Simulation summary

Within HSE06, the N vacancy in beta-Si₃N₄ (charge +2, spin 1/2, on the N site with 3 Si at a mean 1.73 Å, about Cs symmetry, nucleus: N with 3 Si at 1.68 to 1.76 Å, 1.68 Å from the atom with the most spin, mean of 2 alike) (remark: this charge is never the stable one) is found to have a principal component of A(¹⁴N) with the smallest absolute value of 10.6 MHz, a nitrogen-14 hyperfine interaction tensor eigenvalue with the middle absolute value of 10.8 MHz, a largest-magnitude principal value of the ¹⁴N hyperfine tensor of 17.2 MHz and a core polarisation term of the ¹⁴N isotropic HFCC of -1.92 MHz. Within DD-RSH-CAM, In on Hf's site in HfO2 (Pca21) (remark: this method missed its lab check) is found to have a transition level (-1/+1) above E_v of 1.55 eV and a transition level (-1/+1) below E_c of 5.55 eV. NbOI₂-structured monolayer NbOBr₂ (at +4% strain along the metal-oxygen chain axis with the other axis held, relaxed from a polar start) was studied in HSE06 on r²SCAN+rVV10 geometries (remark: not checked against measurements), where its calculated electronic band gap equals 2.18 eV. Hf₀.₅Zr₀.₅O₂ with the monoclinic P21/c structure, Pb acceptors on 6.25% of the cation sublattice, O-site vacancies (3.12%) providing charge compensation (fully relaxed, single Hf₁₅Zr₁₅Pb₂O₆₂ SQS) was studied in HSE06 (remark: not checked against measurements), where its mean electronic dielectric constant equals 4.51. Within r²SCAN+rVV10, a gain peak (mostly the free N-H stretch of weakly hydrogen-bonded NH2 bonded to Hf and Si) in the infrared difference spectrum (after less before, reacting groups only, field normal to the surface, 20 cm-1 line width) of the step N-H* + Hf(NEtMe)4 → N-Hf(NEtMe)3* + HNEtMe on α-cristobalite SiO₂(101) slab bearing 4.9 NH₂ per square nanometer of surface (computational cell 1.6 nm² in area) (remark: such values missed their lab check in r2SCAN+rVV10; one of several forms of this termination; the product may have lower forms) is found to have a wave number (harmonic) of 3447 cm^-1. Within r²SCAN-D4//ωB97X-D3(BJ), gaseous TaF(OH)⁻ (triplet, anion of: fluoro(hydroxo)tantalum) (remark: the singlet is spin-contaminated, so the true gap is probably about twice this; a ground state's spin is unsure) is found to have a singlet–triplet electronic energy gap (E_S − E_T) of -0.08 eV. Within harmonic transition-state theory on rev-vdW-DF2, the bond scission of adsorbed CH₃C(CH)C(CH)CH₃ that gives CH₃C(C)C(CH)CH₃* and H* on ruthenium (101̄1) (remark: this method missed its lab check on barriers) is found to have a base-10 logarithm of the forward reaction rate constant in s⁻¹ at 200 °C of 10.9, a base-10 logarithm of the forward reaction rate constant in s⁻¹ at 300 °C of 11.3, a base-10 logarithm of the forward reaction rate constant in s⁻¹ at 400 °C of 11.6 and a base-10 logarithm of the per-site reverse rate constant in s⁻¹ at 300 °C and unit coverages of 4.6. An O atom (bonded to 2 In and 1 Ga; to 3 In and 1 Zn without the defect; 2.13 Å from the defect) at an O vacancy (charge +2; the missing O was bonded to 3 In and 1 Ga; nearest metals In at 1.7 Å, Ga at 2.5 Å, In at 2.5 Å, In at 2.6 Å and Zn at 3.0 Å) in low-density amorphous InGaZnO₄ (5.53 g/cm³) was studied in HSE06 on r²SCAN geometries (remark: such values missed their lab check; a learned potential made the glass; includes a lasting rearrangement of the glass), where its ¹⁷O quadrupolar coupling constant C_Q equals 2.20 MHz. Cl incorporated on the C sublattice in 4H-SiC (P6₃mc) (4H polytype, charge +3, on the C site with 4 Si at 1.89 Å, atom: Si with 3 C at 1.82 Å and 1 Cl at 2.38 Å, 2.4 Å from the defect) was studied in r²SCAN ΔSCF (remark: such values missed their lab check; the frozen core may make Si's shifts 10 to 20% too large), where its silicon 2p core-electron binding energy minus its value at the same site in the defect-free lattice equals 2.10 eV, its Si 2p BE shift referenced to the mean over Si sites in the pristine host equals 2.08 eV, its initial-state contribution to the Si 2p core-level shift relative to the same site in the perfect crystal equals 2.07 eV and its core-hole screening component of the silicon 2p XPS chemical shift vs. the same crystallographic site in the defect-free crystal equals 0.03 eV. Within r²SCAN on HSE06 geometries, a pair made of N incorporated on the O sublattice and an interstitial H atom in hafnon (HfSiO₄) (charge +1, spin 1/2, about C1 symmetry, nucleus: O with 1 Si at 1.63 Å and 2 Hf at 2.14 to 2.30 Å, 2.5 Å from the atom with the most spin) (remark: this charge is never the stable one) is found to have a ¹⁷O C_Q of -2.11 MHz and a spin density integrated over the atom's Voronoi cell of 0.096 electrons. Ta_6 cluster adsorbed on W(110) (lowest-energy 3D or upright configuration) was studied in r²SCAN+rVV10, where its min. d(Ta–Ta), intracluster equals 2.65 Å, its shortest adsorbate–W(surface) distance equals 2.62 Å, its net atomic charge summed over the cluster, Bader method equals 1.28 e, its net Hirshfeld spin moment of the cluster equals 0.0 μB and its adhesion energy relative to the free cluster frozen in its supported geometry (positive = bound) equals 24.61 eV. Within r²SCAN+rVV10, WCl₅ on θ = 0.5 ML O (threefold hollows, 2×1) on Mo(110) (not dissociated, surface concentration 0.89E14 cm-2) (remark: partly dissociated, with a bond stretched by over 18%; at best metastable, as a reacted form is lower in r2SCAN+rVV10) is found to have a net Bader charge of the adsorbate of -0.48 e, a change in work function on adsorption (ΔΦ) of 0.51 eV and a modulus of the adsorbate's Hirshfeld-projected spin magnetic moment of 1.68 μB. The reaction Si-H* + MoCl5 → Si-MoCl4* + HCl (ligand exchange on a hydrogen-ended surface) on H-terminated Si(100)-(2×1) with one H per dimer atom (slab model with a 1.18 nm² lateral cell) was studied in transition-state theory on rev-vdW-DF2//r²SCAN+rVV10 (remark: not checked against measurements), where its base-10 logarithm of the rate constant (s⁻¹) at 300 °C, with the adsorbed state as the initial state equals 6.7 and its base-10 logarithm of the rate constant (s⁻¹) at 400 °C, with the adsorbed state as the initial state equals 7.6. A surface Rh atom (bonded to 9 Rh, and to O and C of the adsorbate; level with the adsorbate-free surface's top heavy atom) beside the adsorbed product of the step CoCp(CO)2 → Co(C5H5)(CO)* + CO* on adsorbate-free Rh(111) (surface concentration Γ = 1.01 nm⁻²) was studied in PBEsol ΔSCF on r²SCAN+rVV10 geometries (remark: its lab check passed, but had no case like this; the product may have lower forms), where its Rh 3d5/2 core-electron binding energy (CEBE) from E_F on a scale anchored to one measured line equals 307.03 eV and its ΔBE(Rh 3d5/2) vs. the substrate peak equals -0.19 eV. A pair made of P incorporated on the Se sublattice and an interstitial H atom in 2H-WSe₂ (2H polytype, at the measured lattice, charge 0, C3v symmetry, local vibrational mode: the 2nd highest of 4, a bend or wag of H across its bond to P, 2-fold degenerate) was studied in r²SCAN, where its fraction of the mode's kinetic energy localized on the defect's H atom equals 0.94 and its fraction of the mode's kinetic energy localized on the defect's P atom equals 0.06. polar orthorhombic (Pca21) Hf0.5Zr0.5O2 with La on 6.25% of the cation sites and compensating vacancies on 1.56% of the O sites ((111) film at +1% biaxial strain, one quasi-random Hf15Zr15La2O63 cell) was studied in PBEsol (remark: not checked against measurements), where its calculated electronic band gap (counting any defect levels) equals 3.47 eV. antipolar orthorhombic (Pbca) ZrO₂ co-doped with 12.5 cat.% Gd and 12.5 cat.% Nb (fully relaxed, single Zr₂₄Gd₄Nb₄O₆₄ SQS) was studied in r²SCAN+rVV10, where its mean Bader charge on Gd atoms equals 2.20 e, its mean Bader charge on Zr atoms equals 2.69 e, its mean Bader charge on Nb atoms equals 2.87 e and its mean Bader charge on O atoms equals -1.32 e. Within ωB97M-V//r²SCAN+rVV10, an inhibitor layer of (dimethylamino)trimethylsilane (bound by SiMe3(NMe2) → SiC4H12N* + CH3*) on bare a-Al₂O₃ (1.11 nm² of surface per supercell) (remark: r2SCAN+rVV10 missed its lab check on layers' densities and losses; one more molecule would fit; one patch of a glass that a learned potential made) is found to have a reaction energy per newly adsorbed molecule as the surface density rises from 0 to 0.9 molecules/nm² of -2.67 eV and a reaction energy per newly adsorbed molecule as the surface density rises from 0.9 to 1.8 molecules/nm² of -0.95 eV. An In atom (bonded to 6 O; 2.72 Å from the defect) at interstitial H (charge -1; as a hydroxyl; nearest metals Zn at 2.6 Å, In at 2.7 Å, In at 2.8 Å, Zn at 2.9 Å and Zn at 2.9 Å) in amorphous indium zinc oxide with an atomic In:Zn ratio of 1:3 was studied in HSE06 on r²SCAN geometries (remark: such values missed their lab check, which had only other elements; a learned potential made the glass; it may ionize in a larger cell; metals trap two of the electrons, and in HSE06 such forms are almost never as stable as charge +1), where its ¹¹⁵In quadrupolar coupling constant C_Q equals 320 MHz. Within r²SCAN ΔSCF on r²SCAN+rVV10 geometries, a surface Ni atom (bonded to 4 Si, and to 2 C of the adsorbate; 0.3 Å above the adsorbate-free surface's top heavy atom) beside intact adsorbed thiophene on bare NiSi(010), in the setting Pnma, whose b is the shortest axis (coverage 0.89 per nm²) (remark: its lab check passed, but had no case like this; the thin slab distorts; the surface is metastable, as it has a lower form; its calibration, in a metal, may not carry over) is found to have a Ni 2p3/2 core-electron binding energy (CEBE) from E_F on a scale anchored to one measured line of 853.23 eV. AlCl₃ on θ-TaN(0001) with a full NH layer in place of the next N layer (not dissociated, surface concentration 1.12E14 cm-2) was studied in r²SCAN+rVV10 (remark: not checked against measurements; an idealized termination; counts from the monomer, though the vapour can be largely dimers; a bond of the surface opens), where its energy of adsorption, negative when adsorption is favorable equals -2.06 eV. The reaction Zn* + F* + C2H6(g) → Zn(C2H5)* + HF(g) at a top Zn atom (originally bonded to 4 F and 1 O) on fluorinated wurtzite ZnO(101̄0) with 11.9 F/nm² (periodic surface cell, 1.34 nm² in area) was studied in HSE06-D3(BJ)//r²SCAN+rVV10 (remark: not checked against measurements; the surface is metastable, as it has a lower form), where its reaction energy of the ligand's uptake equals 1.50 eV. Within r²SCAN+rVV10, the reaction MoCl5 → MoCl4* + Cl* at a full inhibitor layer of acetylacetone (enol) (bound by Hacac + OH* → C5H7O2* + H2O; 2.0 per nm²), less one molecule per cell, on amorphous TiO2 with 4.1 OH per nm² (1.46 nm² cell) (remark: not checked against measurements; one patch of a glass that a learned potential made) is found to have a reaction energy before product desorption, relative to the separated reactants of -1.36 eV. Within RPBE, vacancy-mediated Ge diffusion on the Nb sublattice in Nb (path: the lowest for long-range travel) (remark: an unconfirmed saddle) is found to have a migration barrier of 0.56 eV. Within B2GP-PLYP-D3(BJ)//ωB97X-D3(BJ), gaseous PtBr4 (name: platinum tetrabromide) (remark: not checked against measurements; a ground state's spin is unsure) is found to have a first vertical ionization energy of 9.91 eV, an adiabatic ionization energy (AIE) of 9.72 eV, a VEA of 4.35 eV and an electron affinity (adiabatic) of 4.48 eV. Within ωB97M-V//ωB97X-D3(BJ), gaseous VF3 (name: vanadium trifluoride) is found to have an E(cation//cation) − E(cation//neutral) of -0.49 eV and an anion relaxation energy (E_relaxed − E_neutral geometry) of -0.49 eV. Within r²SCAN, an interstitial H atom in hexagonal close-packed Ti (in the lowest-lying minimum on its diffusion path) (remark: a rival form or path lies close; the same calculation in PBEsol missed its lab check) is found to have a lowest principal value of the force dipole tensor (positive when it dilates the crystal) of 1.1 eV, a second-largest principal component of the elastic dipole tensor (positive if the defect expands the lattice) of 1.1 eV and a maximum eigenvalue of the elastic dipole tensor P_ij (positive = expansive) of 1.3 eV. The Si-N pair (Si on Cu's site and interstitial N) in Cu (Fm-3m) (108-site supercell) was studied in PBEsol on rescaled r²SCAN geometries (remark: not checked against measurements), where its E_b of the most stable configuration found (E_b > 0 for attraction) equals 0.391 eV. Within scalar-relativistic Hartree-Fock, an isolated system of one neutral hydrogen atom and one neutral cesium atom (lowest potential curve found, separated-atom asymptote set to zero) (remark: not checked against measurements) is found to have an interaction potential at an internuclear distance of 0.05 Å of 10210.9 eV, an interaction potential at an internuclear distance of 0.07 Å of 6373.1 eV, an interaction potential at an internuclear distance of 0.1 Å of 3700.5 eV, an interaction potential at an internuclear distance of 0.125 Å of 2568.9 eV, an interaction potential at an internuclear distance of 0.15 Å of 1887.1 eV and an interaction potential at an internuclear distance of 0.2 Å of 1137.1 eV. Within HSE06 on r²SCAN+rVV10 geometries, polar orthorhombic (Pca21) ZrO2 with Y on 6.25% of the cation sites, Ga on 6.25% of the cation sites and compensating vacancies on 3.12% of the O sites (stress-free, one quasi-random Zr28Y2Ga2O62 cell, lowest unconstrained path found for polarization reversal in 32 formula units) (remark: not checked against measurements) is found to have a ferroelectric switching barrier of 66.4 meV per formula unit. the gas-phase dissociative ionization e⁻ + ZrCp(NH2)2 → Zr(NH2)2⁺ + Cp + 2 e⁻ was studied in ωB97M-V//ωB97X-D3(BJ) (remark: not checked against measurements), where its thermodynamic energy threshold E_thr at 0 K equals 10.58 eV. The reaction In* + 3 F* + 2 HCOOH(g) → In vacancy + InF(HCOO)2(g) + 2 HF(g) at a top In atom (originally bonded to 6 F) on (011̄2) surface of InF₃ (periodic surface cell, 1.17 nm² in area) was studied in r²SCAN+rVV10 (remark: this method missed its lab check on which materials etch), where its ΔE_rxn per atom removed (overall reaction) equals 3.95 eV.